Compound; System; Method; on-site Coulomb repulsion U in the frontier d bands from constrained RPA [eV]; Intra-atomic exchange parameter J_cRPA for the frontier d states [eV]; U/W for the frontier d manifold in the constrained random-phase approximation; Ratio of the intersite electron-transfer energy cost to the hopping-induced orbital broadening
VO2(M1); bands: r2scan; constrained RPA (on r²SCAN's bands without spin); 3.1; 0.43; 1.17; 1.37